Calculated properties

Calculations on MgCdZn3Se5 (Imm2) with r2SCAN yield a ρ of 4.918 g/cm³, an average nearest-neighbor distance of 2.501 Å, a unit-cell edge length a of 4.097 Å, a b-axis length of 4.100 Å, a c-axis lattice parameter of 29.26 Å and an average of the 4 shortest interatomic distances from the Se site of 2.519 Å. With HSE06, we obtain for NaAgHgGeSSe3 (P1) a calculated minimum direct energy gap of 1.283 eV. With r2SCAN, we obtain for PbSiCSn (P3m1) a V/N of 22.4 Å^3/atom. With PBEsol+D3, we obtain for Cd2AsI (I-42d) (fixed Cd2AsBr cell) (remark: without LO-TO splitting) a highest phonon wavenumber at q = 0 (without LO–TO splitting) of 295 cm⁻¹. Calculations on Ge3Si2C (P3m1) (under biaxial strain of -0.5% in the (10-10) plane) with SevenNet-0 (machine-learned potential) (remark: without LO-TO splitting) yield a highest phonon wavenumber at q = 0 (without LO–TO splitting) of 680 cm⁻¹. Calculations on Pb2InO3F (P4/nmm) with PBEsol yield a V/N of 15.9 Å^3/atom. Calculations on Al2TeSSe (Cc) with SCAN0 yield a calculated minimum direct energy gap of 4.226 eV. Calculations on ZnGaAlSe3Te (P1) with GW (G0W0@r²SCAN) yield a calculated minimum direct energy gap of 2.959 eV. Calculations on Sc4In3N7 (R3m) ([0001] axis strained uniaxially by -1.5%) with r2SCAN yield a unit-cell edge length a of 3.250 Å, a c-axis lattice parameter of 54.18 Å, a ρ of 6.256 g/cm³, an average nearest-neighbor distance of 2.265 Å, a min. Sc–1NN distance of 2.240 Å and a maximum first-shell bond length around scandium of 2.269 Å. Calculations on NaMgAsO4 (I-4) (pressure: 5 GPa) with PBEsol yield an ε(0) of 5.0. Calculations on LuBr2I (Cmcm) with PBEsol yield a bulk elastic modulus of 14 GPa. With PET-MAD-S 1.6 (machine-learned potential), we obtain for Hf2ZrTiN4 (P-6m2) (remark: without LO-TO splitting) a highest phonon wavenumber at q = 0 (without LO–TO splitting) of 661 cm⁻¹. Calculations on YScCdAg (F-43m) with PBEsol yield a Debye temperature derived from elastic moduli of 233.8 K. With r2SCAN, we obtain for BeZnTe2 (P3m1) (under biaxial strain of -0.75% in the (0001) plane) a strain perpendicular to the (0001) plane of 0.309 %. With LDA, we obtain for ZrAgAl (P-6m2) a V/N of 17.8 Å^3/atom. With PBEsol, we obtain for Cd2Pb2SSe3 (P3m1) a hole effective mass (harmonic mean over directions) of 0.647 m0. With PET-OMat-S+D3(BJ) (machine-learned potential), we obtain for CdZnGeS4 (I-4) a Voigt–Reuss–Hill shear modulus of 24.10 GPa, a polycrystalline Young's modulus (Hill) of 60.92 GPa, an elastic tensor component C11 of 64.12 GPa, an elastic tensor component C12 of 35.48 GPa, an elastic tensor component C13 of 32.94 GPa and an elastic tensor component C33 of 57.10 GPa. With PET-OMat-S (machine-learned potential), we obtain for HfMo2N (P4/nmm) a formation enthalpy of -0.88 eV atom⁻¹. Calculations on RbLiZnF6 (P312) ([0001] axis strained uniaxially by +0.75%) with PBEsol yield an E(ε) − E(0) of 0.065 meV/atom and an applied uniaxial stress (σ > 0 for tension) of 0.208 GPa. With HSE06, we obtain for ordered HfZn0.5Cd0.5 (P4/mmm) a calculated E_gap of 0.00 eV. With RPA@r²SCAN, we obtain for Na2Ge2O5 (C2/m) a formation enthalpy of -1.82 eV atom⁻¹. Calculations on InAl4SbAs4 (Imm2) (+0.5% biaxial strain in the (001) plane) with TM yield a V/N of 24.9 Å^3/atom. With PBEsol, we obtain for H4CrO2Br2 (C2/m) a V/N of 15.7 Å^3/atom. Calculations on CaLa2VO6 (R-3) with HSE06 yield a calculated E_gap of 2.85 eV.